First-principles data

At the ωB97M-V//ωB97X-D3(BJ) level, the gas-phase dissociative electron attachment e⁻ + AlMe(OH2) → Al(OH2) + CH3⁻ (remark: not checked against measurements; a structure keeps a stray imaginary mode) shows a thermodynamic threshold energy at 0 K of 3.04 eV.

According to B2GP-PLYP-D3(BJ)//ωB97X-D3(BJ), the reaction SeS₂(g) + e⁻ → SeS(g) + S⁻(g) (remark: not checked against measurements) has a thermodynamic threshold energy at 0 K of 0.06 eV.

According to B2GP-PLYP-D3(BJ)//ωB97X-D3(BJ), the gas-phase dissociative electron attachment e⁻ + ZrF4(NCMe) → ZrF3(NCMe)⁻ (rearranged) + F (NCMe: acetonitrile) (remark: not checked against measurements) has a thermodynamic threshold energy at 0 K of 4.25 eV.

At the ωB97M-V//ωB97X-D3(BJ) level, the reaction HfCl₃(NSi₂H₆)(g) + e⁻ → HfCl₂(NSi₂H₆)(g) + Cl⁻(g) (remark: not checked against measurements) shows a thermodynamic threshold energy at 0 K of 1.71 eV.

According to r²SCAN-D4//ωB97X-D3(BJ), the gas-phase dissociative electron attachment e⁻ + SiH3F → SiH3 + F⁻ (remark: not checked against measurements) has a thermodynamic threshold energy at 0 K of 2.96 eV.

At the r²SCAN-D4//ωB97X-D3(BJ) level, the gas-phase dissociative electron attachment e⁻ + HfCp2Me2 → HfCp2Me + CH3⁻ (remark: not checked against measurements) shows a thermodynamic threshold energy at 0 K of 2.81 eV.

According to ωB97M-V//ωB97X-D3(BJ), the gas-phase dissociative ionization e⁻ + Ga(OAc)2 → Ga(OAc) + OAc⁺ (rearranged) + 2 e⁻ (remark: not checked against measurements) has a thermodynamic threshold energy at 0 K of 9.91 eV.

At the B2GP-PLYP-D3(BJ)//ωB97X-D3(BJ) level, the gas-phase dissociative ionization e⁻ + HfCl(NMe2)3 → HfCl(NMe2)2⁺ + NMe2 + 2 e⁻ (remark: not checked against measurements) shows a thermodynamic threshold energy at 0 K of 10.21 eV.

At the r²SCAN-D4//ωB97X-D3(BJ) level, the ionizing collision of an electron with a free SiF₃Br molecule producing SiF₃ + Br⁺ + 2e (remark: not checked against measurements) shows a thermodynamic threshold energy at 0 K of 15.99 eV.

At the r²SCAN-D4//ωB97X-D3(BJ) level, the gas-phase dissociative electron attachment e⁻ + SnH2(SiH3) → SnH(SiH3)⁻ + H (remark: not checked against measurements) shows a thermodynamic threshold energy at 0 K of 0.50 eV.

At the B2GP-PLYP-D3(BJ)//ωB97X-D3(BJ) level, dissociative electron ionization of gaseous In(OSiH₃) to rearranged SiH₃O⁺ + In + 2e⁻ (remark: not checked against measurements) shows a thermodynamic threshold energy at 0 K of 10.65 eV.

At the r²SCAN-D4//ωB97X-D3(BJ) level, the gas-phase ion-pair formation e⁻ + SiCl3(dmp) → SiCl2(dmp)⁺ + Cl⁻ + e⁻ (dmp: 3-dimethylaminopropyl) (remark: not checked against measurements) shows a thermodynamic threshold energy at 0 K of 5.52 eV.